When a neutral vacancy on the Al sublattice (next to 1 As and 3 P) in ordered AlP0.8As0.2 in Cm (30-atom cell) is calculated with GGA-PBE (remark: doubtful: the moment doesn't fit the electron count, so bands are partly filled on this k-mesh), the theoretical width of the largest electronic gap close to EF is 0.889 eV and the theoretical E_LUMO − E_HOMO is 0.000 eV.